{"compound": "KLiIBr", "space_group": "P3m1", "method": "r2SCAN+rVV10", "hole effective mass in the ab plane [m₀]": 2.5, "c-axis hole mass mh,c [m₀]": 4.2}
{"compound": "C7H13N3O3", "space_group": "P-1, #2", "method": "r2SCAN+rVV10", "m*h (14° off [111]) [m₀]": 8.1, "m*h (12° off [10−1]) [m₀]": 25}
{"compound": "C20H25NO5", "space_group": "P1", "method": "r2SCAN+rVV10", "hole effective mass mh* at 5° from [001] [m₀]": 5.9, "hole effective mass at 15° from the a axis [m₀]": 24}
{"compound": "Rb2NbBr4Cl2", "space_group": "I4/mmm", "method": "r2SCAN+rVV10", "hole effective mass in the ab plane [m₀]": 13}
{"compound": "Sr2Sc2O5", "space_group": "P4/mmm, #123", "method": "r2SCAN", "hole effective mass in the ab plane [m₀]": 0.89}
{"compound": "NbHTe2", "space_group": "R3m, #160", "method": "r2SCAN+rVV10", "hole effective mass in the ab plane [m₀]": 0.46, "c-axis hole mass mh,c [m₀]": 1.7}
{"compound": "Rb2MgPu2S6", "space_group": "C2/m, #12", "method": "r2SCAN+rVV10", "hole effective mass at 4° from the a axis [m₀]": 1.7, "hole eff. mass (b direction) [m₀]": 4.2, "hole effective mass at 4° from the normal to the ab plane [m₀]": 16}
{"compound": "ScRuSbO6", "space_group": "P42nm", "method": "r2SCAN", "hole effective mass in the ab plane [m₀]": 18, "c-axis hole mass mh,c [m₀]": 7.4}
{"compound": "C14H12BrN5O2", "space_group": "P-1", "method": "r2SCAN+rVV10", "hole eff. mass (b direction) [m₀]": 4.2}
{"compound": "YNpO4(OH)2", "space_group": "P-1, #2", "method": "r2SCAN", "m*h (9° off [01−1]) [m₀]": 1.4, "hole mass 23° off the bc-plane normal [m₀]": 3.6, "m*h (9° off [111]) [m₀]": 12}
{"compound": "Tl3SmSc2Te6", "space_group": "C2/m, #12", "method": "r2SCAN+rVV10", "hole effective mass at 4° from the normal to the ab plane [m₀]": 0.14, "hole eff. mass (b direction) [m₀]": 0.27, "hole effective mass at 4° from the a axis [m₀]": 0.28}
{"compound": "BaSrCa2Se4", "space_group": "P2/m, #10", "method": "r2SCAN+rVV10", "m*h (10° off [101]) [m₀]": 0.64, "hole eff. mass (b direction) [m₀]": 0.82, "m*h (10° off [10−1]) [m₀]": 0.97}
{"compound": "P15H", "space_group": "P-1", "method": "r2SCAN+rVV10", "m*h (16° off [1−10]) [m₀]": 0.37, "hole effective mass at 9° from the normal to the ab plane [m₀]": 1.7, "m*h (9° off [110]) [m₀]": 2.6}
{"compound": "V4Si4O13", "space_group": "P-1", "method": "r2SCAN+U", "hole effective mass at 18° from the a axis [m₀]": 8.5, "m*h (16° off [1−10]) [m₀]": 25}
{"compound": "KNiFe2Br8", "space_group": "P1, #1", "method": "r2SCAN+U+rVV10", "mh* along [1−10] [m₀]": 3.3, "m*h (2° off [110]) [m₀]": 32}
{"compound": "Tl2Ag2PuSe4", "space_group": "C2/m, #12", "method": "r2SCAN+rVV10", "hole eff. mass (b direction) [m₀]": 0.91, "m*h (22° off [101]) [m₀]": 1.1, "m*h (16° off [10−1]) [m₀]": 5.0}
{"compound": "SrSmAlO4", "space_group": "I4mm, #107", "method": "r2SCAN", "hole effective mass in the ab plane [m₀]": 0.95, "c-axis hole mass mh,c [m₀]": 22}
{"compound": "MnCr2Ti3(PO4)6", "space_group": "P1", "method": "r2SCAN+U", "mh* along [101] [m₀]": 4.5}
{"compound": "Mg30ZnMnO32", "space_group": "P4/mmm, #123", "method": "r2SCAN+U", "hole effective mass in the ab plane [m₀]": 30, "c-axis hole mass mh,c [m₀]": 39}
{"compound": "Li12Mo5O17", "space_group": "P-1", "method": "r2SCAN+U", "hole effective mass at 2° from the a axis [m₀]": 2.5}
{"compound": "TlC6OF5", "space_group": "P-1, #2", "method": "r2SCAN+rVV10", "effective mass of holes at 19° to the b-axis [m₀]": 4.4, "hole effective mass at 15° from the a axis [m₀]": 7.6, "hole effective mass at 11° from the normal to the ab plane [m₀]": 12}
{"compound": "Na2CdPdCl6", "space_group": "P1, #1", "method": "r2SCAN+rVV10", "hole effective mass at 17° from the normal to the ab plane [m₀]": 1.5, "m*h (7° off [111]) [m₀]": 5.2, "m*h (10° off [1−10]) [m₀]": 7.1}
{"compound": "RbK4H5", "space_group": "C2/m, #12", "method": "r2SCAN", "hole effective mass at 6° from the a axis [m₀]": 1.5, "hole eff. mass (b direction) [m₀]": 1.8, "hole effective mass at 6° from the normal to the ab plane [m₀]": 2.3}
{"compound": "K2Sr2PuO6", "space_group": "C2/m, #12", "method": "r2SCAN", "m*h (13° off [10−1]) [m₀]": 9.5, "m*h (11° off [101]) [m₀]": 24}
{"compound": "ZnNi9O10", "space_group": "P-1", "method": "r2SCAN+U", "hole eff. mass (b direction) [m₀]": 0.90}
{"compound": "CsGeSb", "space_group": "P3m1, #156", "method": "r2SCAN+rVV10", "hole effective mass in the ab plane [m₀]": 0.22, "c-axis hole mass mh,c [m₀]": 0.16}
{"compound": "Na4CP2O7·2H2O", "space_group": "P-4, #81", "method": "r2SCAN+rVV10", "hole effective mass in the ab plane [m₀]": 33, "c-axis hole mass mh,c [m₀]": 5.9}
{"compound": "KTl3Cl4", "space_group": "Cmmm, #65", "method": "r2SCAN+rVV10", "hole eff. mass (a direction) [m₀]": 0.45, "hole eff. mass (b direction) [m₀]": 0.46, "c-axis hole mass mh,c [m₀]": 0.47}
{"compound": "BiAuO3", "space_group": "Pbcm, #57", "method": "r2SCAN", "hole eff. mass (b direction) [m₀]": 0.56, "c-axis hole mass mh,c [m₀]": 1.0, "hole eff. mass (a direction) [m₀]": 2.5}
{"compound": "KNa2H3", "space_group": "P-3m1, #164", "method": "r2SCAN", "hole effective mass in the ab plane [m₀]": 2.5, "c-axis hole mass mh,c [m₀]": 2.6}
{"compound": "Cu4O3", "space_group": "I41/amd, #141", "method": "r2SCAN", "hole effective mass in the ab plane [m₀]": 2.0, "c-axis hole mass mh,c [m₀]": 1.6}
{"compound": "Cs2Li2TiO4", "space_group": "P-1, #2", "method": "r2SCAN", "hole mass 9° off the bc-plane normal [m₀]": 4.0, "hole effective mass mh* at 11° from [001] [m₀]": 5.5, "effective mass of holes at 3° to the b-axis [m₀]": 36}